First-principles data

Within r²SCAN with semicore states, an O atom (bonded to 2 In and 1 Ga at 1.82 to 2.22 Å) (the higher in coupling of 2 such) in underdense amorphous InGaZnO₄ of density 4.75 g/cm³ (defect-free, quenched sample 2) (remark: such values missed their lab check; a learned potential made the glass) is found to have a ¹⁷O quadrupole coupling constant (C_Q) of 5.43 MHz.
A Zn atom (bonded to 4 O; 3.08 Å from the defect) at an O vacancy (charge +2; the missing O was bonded to 2 Ga and 1 Zn; nearest metals Ga at 2.1 Å, Zn at 2.4 Å, Zn at 3.1 Å, Ga at 3.2 Å and Zn at 3.5 Å) in amorphous In-Ga-Zn oxide (In:Ga:Zn = 1:1:2) was studied in r2SCAN meta-GGA (remark: such values missed their lab check; a learned potential made the glass), where its ⁶⁷Zn quadrupolar coupling constant C_Q equals -17.2 MHz and its electric field gradient asymmetry parameter equals 0.58.
The initial uptake of MoO2Cl2 after the inhibitor bis(dimethylamino)dimethylsilane (100 Pa; a full layer wherever it stays) on uncovered Mo(110) compared with a NH₂/NH₃ (3:1)-terminated AlN(0001) surface, one group per top Al atom (precursor at 10 Pa) was studied in transition-state theory on optB88-vdW//r²SCAN+rVV10 (no better than guessing on published processes) (remark: r2SCAN+rVV10 missed its lab check on sticking probabilities; first steps on ideal surfaces, not a film's selectivity; the limits are for a further step that takes 1 s or no time; this approach missed its lab check on selectivity; uptake on AlN is rough; uptake on Mo(110) is rough), where its lower limit of log10 of the uptake-rate ratio Mo(110)/AlN at 250 °C equals 3.0, its lower limit of log10 of the uptake-rate ratio Mo(110)/AlN at 400 °C equals 3.7, its lower limit of log10 of the uptake-rate ratio Mo(110)/AlN at 550 °C equals 4.0, its upper limit of log10(R_Mo(110)/R_AlN) for uptake at 250 °C equals 6.0, its upper limit of log10(R_Mo(110)/R_AlN) for uptake at 400 °C equals 5.9 and its upper limit of log10(R_Mo(110)/R_AlN) for uptake at 550 °C equals 5.9.
an isolated Be⁰–Ge⁰ atom pair (lowest electronic state found, head-on collision, by centre-of-mass energy) was studied in scalar-relativistic ωB97M-V (remark: not checked against measurements), where its minimum internuclear distance at a collision energy of 1 eV equals 1.647 Å, its minimum internuclear distance at a collision energy of 3 eV equals 1.518 Å, its minimum internuclear distance at a collision energy of 10 eV equals 1.271 Å, its minimum internuclear distance at a collision energy of 30 eV equals 0.977 Å, its minimum internuclear distance at a collision energy of 100 eV equals 0.699 Å and its minimum internuclear distance at a collision energy of 300 eV equals 0.4988 Å.
Within r²SCAN+rVV10, calcium-doped ZrO₂, antipolar orthorhombic phase (Pbca), 3.12% of cation sites doped, 1.56% of oxygen sites vacant as compensation (clamped to the polar phase's (111) plane at +3% biaxial strain, in its own lowest orientation, one quasi-random Zr31CaO63 cell) is found to have an average Bader charge per Ca atom of 1.60 e, an average Bader charge per Zr atom of 2.69 e and an average Bader charge per O atom of -1.35 e.
Mn on La's site in hexagonal La2O3 (P-3m1) (net spin 2 μB at charge +4 and 1 μB at charge +3) was studied in HSE06 hybrid DFT (remark: the spin is unsure; may be a broken-symmetry spin state; the host itself traps this carrier about as well), where its charge-state transition level (4+/3+) referenced to the VBM equals 0.39 eV and its charge-state transition level (4+/3+) under the CBM equals 4.84 eV.
Within scalar-relativistic MP2, an isolated B⁰–Co⁰ atom pair (lowest electronic state found, relative to the separate atoms) (remark: not checked against measurements; far from CCSD(T), as second order isn't enough) is found to have an E_int at R = 0.9 Å of 22.54 eV, an E_int at R = 1 Å of 10.40 eV, an E_int at R = 1.1 Å of 3.192 eV, an E_int at R = 1.2 Å of -1.305 eV, an E_int at R = 1.3 Å of -4.186 eV and an E_int at R = 1.4 Å of -5.997 eV.
Within ωB97M-V//ωB97X-D3(BJ), the gas-phase dissociation Ir(OMe)3⁺ → Ir(OMe)2 + OCH3⁺ (rearranged) (remark: not checked against measurements; a ground state's spin is unsure) is found to have a reaction energy for dissociation at 0 K of 2.06 eV.
Within rev-vdW-DF2, SiH₃SiH₂(ads) on CoSi₂(111) with Si termination (remark: a bond is so stretched that an adsorbate may be little more than its pieces) is found to have a minimum adsorbate–surface Si–Co distance of 2.32 Å, a shortest adsorbate-surface Si-Si bond length of 2.46 Å, a minimum adsorbate–surface H–Co distance of 1.57 Å, a minimum adsorbate–surface H–Si distance of 1.78 Å, a d_Si–H of the adsorbed species of 1.50 Å and an intra-adsorbate Si–Si bond length of 2.53 Å.
Within r²SCAN-D4/SMD//B3LYP-D4 with no outer waters, the aqueous conversion of [Si(C3H5O3)(OH)3] (tetrahedral, singlet, ligand bound by 1 alcohol O, protonated at carboxyl O) to [Si(C3H4O3)(OH)2] (tetrahedral, singlet, ligand bound by 1 alcohol O and 1 carboxyl O) (balanced by liquid water; ligand, in any protonation state: L-lactate) (remark: not checked against measurements) is found to have a ΔG°(25 °C) of 7.3 kJ/mol.
A Ni interstitial (Niᵢ) in monoclinic Ga₂O₃ was studied in DD-RSH-CAM (remark: a lower state may be missing; less sure for a partly filled d or f shell; a charge may not be stable; the host's gap may be too wide; this method missed its lab check), where its charge-state transition level (3+/2+) referenced to the VBM equals 1.04 eV and its charge-state transition level (3+/2+) under the CBM equals 4.71 eV.
Within ωB97M-V//PBE0-D3(BJ), the gas-phase reaction Pt(PMe3)3 → Pt(PMe3)2 + PMe3 (remark: not checked against measurements) is found to have a bond dissociation enthalpy, ΔH_298 of 100.4 kJ/mol, a reaction free energy at 298 K and 1 bar of 54 kJ/mol, a reaction free energy at 500 K and 1 bar of 20 kJ/mol and a reaction free energy at 700 K and 1 bar of -13 kJ/mol.
Within DFT-LDA, the polar Pca2₁ phase of HfO₂ with 6.25 cat.% Ce ((111) film at 0% biaxial strain, one quasi-random Hf30Ce2O64 cell, uniform polarization reversal through the tetragonal structure) (remark: not checked against measurements) is found to have a ferroelectric switching barrier of 64.6 meV per formula unit, a reaction energy of polarization switching, E_final − E_initial, without dopant rearrangement of 3.1 meV per formula unit and a half of the polarisation reversal 2P_s along the c-axis of 54.0 μC/cm2.
Within HISS, Au on Ga's site in wurtzite GaN (P63mc) (net spin 3 μB at charge +1 and 2 μB at charge 0) (remark: such barriers missed their lab check, and real ones can be far lower) is found to have a classical thermal barrier for hole capture from the 1D configuration-coordinate model, starting charge state 0 of 0.19 eV and a ΔEb for h⁺ capture (Marcus), initial charge state 0 of 0.22 eV.
Within DFT (PBEsol), the fcc Cu(111) / bcc W(110) junction (listed from the bottom up, matched at 9:7 surface cells, strained by up to 1.3%, each crystal's close-packed rows turned from the last one's by 7°) (remark: the same calculation in r2SCAN missed its lab check; an idealized interface) is found to have a work of adhesion between bottom Cu and top W of 4.06 J m⁻².
Within PBEsol on HSE06 geometries, the H–Fe complex (Hᵢ–Feᵢ) in Si-I (charge +2, spin 3/2, about Cs symmetry, nucleus: Si with 4 Si at 2.36 to 2.41 Å and 1 Fe at 2.77 Å, 2.77 Å from the atom with the most spin, mean of 2 alike) (remark: the isotropic part lacks core polarization) is found to have a ²⁹Si isotropic hyperfine coupling constant of -4.49 MHz and an anisotropic ²⁹Si hyperfine constant b (A∥ = a + 2b) of -0.70 MHz.
Within rev-vdW-DF2, HCOOH adsorbed on the W(110) surface (remark: this method missed its lab check) is found to have a ΔE_ads (negative for stable adsorption) of -1.81 eV and a formation energy w.r.t. H₂O(g) + CH₄(g) + H₂(g) of 0.16 eV.
Dimethylbis(methylcyclopentadienyl)hafnium adsorbed on hydroxylated monoclinic ZrO2(-111), with 4.5 bridging OH per nm² (1.33 nm² cell) was studied in HSE06-D3(BJ)//r²SCAN+rVV10 (remark: not checked against measurements), where its non-dissociative adsorption energy (negative if bound) equals -1.36 eV.
Substitutional Mo on the Al sublattice paired with a single Al vacancy in Al₅Mo (No. 167) was studied in r2SCAN meta-GGA (remark: this method missed its lab check on diffusion in compounds), where its Em in the basal plane equals 1.72 eV, its activation energy for diffusion in the basal plane (formation + migration), stoichiometric crystal at 300 °C equals 4.98 eV, its basal-plane migration barrier relative to the lowest metastable state on the path equals 1.34 eV, its migration energy along the c axis equals 2.22 eV, its activation enthalpy for diffusion parallel to c, ΔHf + ΔHm, at stoichiometry and 300 °C equals 5.48 eV and its migration barrier along the c axis relative to the lowest metastable state on the path equals 1.84 eV.
Within CCSD(T)//ωB97X-D3(BJ), the gas-phase dissociative electron attachment e⁻ + Sn(OMe) → Sn⁻ + OCH3 (remark: not checked against measurements) is found to have a thermodynamic threshold energy at 0 K of 1.94 eV.
Interstitial Au in α-quartz SiO2 (P3221) (charge +1) was studied in r2SCAN meta-GGA (remark: such values missed their lab check; the frozen core may make Si's shifts 10 to 20% too large), where its average initial-state Si 2p core-level shift (CLS, binding-energy scale) from pristine bulk for 2 atoms in the shell 2.9 Å from the defect center, lower in value of the shell's 2 environments equals 1.28 eV, its silicon 2p initial-state chemical shift in binding energy, referenced to the perfect lattice and averaged over the 2 atoms in the higher-valued of 2 distinct sets lying 2.9 Å from the centre of the defect equals 1.39 eV and its ΔEB(Si 2p) relative to the perfect crystal (initial state, mean of 2 atoms 3.3 Å from the defect centre) equals 0.91 eV.
SnS-structured monolayer GeS (at +4% biaxial strain, relaxed from a polar start) was studied in DFT (PBEsol) (remark: not checked against measurements), where its valence band maximum with respect to the top-surface vacuum level equals -5.179 eV and its conduction band edge with respect to the vacuum level above the slab equals -3.522 eV.
The initial uptake of Mo(CO)6 after the inhibitor pyrrole (100 Pa; a full layer wherever it stays) on bare Mo(110) vs. amorphous Si₃N₄ (4.3 nm⁻² NH₂, 4.3 nm⁻² NH) (precursor at 10 Pa) was studied in transition-state theory on optB88-vdW//r²SCAN+rVV10 (no better than guessing on published processes) (remark: r2SCAN+rVV10 missed its lab check on sticking probabilities; first steps on ideal surfaces, not a film's selectivity; one patch of a glass that a learned potential made; the slab has a lower form; this approach missed its lab check on selectivity; uptake on Mo(110) may be too low; uptake on Si3N4 is rough), where its log10 of the uptake selectivity for Mo(110) over Si₃N₄ (ratio of rates) at 150 °C equals -0.3, its log10 of the uptake selectivity for Mo(110) over Si₃N₄ (ratio of rates) at 250 °C equals -0.9 and its log10 of the uptake selectivity for Mo(110) over Si₃N₄ (ratio of rates) at 350 °C equals -1.2.
individual Hf atom on a free-standing 1H-TaS₂ membrane with a single-atom Ta vacancy was studied in rev-vdW-DF2 (remark: not checked against measurements; leaving the opening costs more), where its energy barrier for passing through the monolayer from its lowest-energy site equals 3.87 eV.